DFT results

r2SCAN+SOC predicts that Pb2RuTaO6 in P4/mmm, tetragonal (pressurized to 5 GPa) has a density of states within about 0.2 eV of the Fermi energy of 0.210 states/eV per atom, a largest on-site spin moment of 0.769 μB and a maximum absolute local orbital moment of 0.029 μB.